First-principles data

| Crystal | Space group | Case | Functional | Remark | Result |
|---|---|---|---|---|---|
| gallium nitride | - | Li–In complex (LiGa–InGa), charge 0, spin 1, about C1 symmetry, nucleus: N with 3 Ga at 1.94 to 1.95 Å and 1 Li at 2.24 Å, 3.55 Å from the atom with the most spin | r²SCAN on HSE06 geometries | - | ¹⁴N nuclear quadrupole coupling constant 3.07 MHz; local spin population from Voronoi analysis 0.640 electrons |
| aluminum nitride | - | N–Si complex (N$_\text{i}$–Si$_\text{Al}$), charge -1, spin 1/2, about C1 symmetry, nucleus: N with 3 Al at 1.84 to 1.95 Å and 1 Si at 1.85 Å, 1.85 Å from the atom with the most spin | DFT-HSE06 | this charge is never the stable one; the sign means little, as η is near 1 | ¹⁴N nuclear quadrupole coupling constant -1.26 MHz; quadrupole asymmetry parameter 0.98 |
| h-boron nitride | #194 | N–Mg complex (NB–MgB), at the measured lattice, charge 0, spin 1/2, about C1 symmetry, nucleus: N with 1 N at 1.31 Å, 1 B at 1.44 Å and 1 Mg at 1.94 Å, 1.31 Å from the atom with the most spin | DFT-HSE06 | the sign means little, as η is near 1 | ¹⁴N nuclear quadrupole coupling constant 5.14 MHz; quadrupole asymmetry parameter 0.90 |